First-principles data

## RhCl(PF3)2* + AlCl2* → Rh(PF3)2* + AlCl3* step on the (110) surface of RhAl with mixed Al/Rh termination
optB88-vdW//rev-vdW-DF2 results
remark: the same calculation in rev-vdW-DF2 missed its lab check; a lower minimum lies just before the saddle; the top lies below the separated reactants or products
activation energy relative to the separately adsorbed reactants: -0.10 eV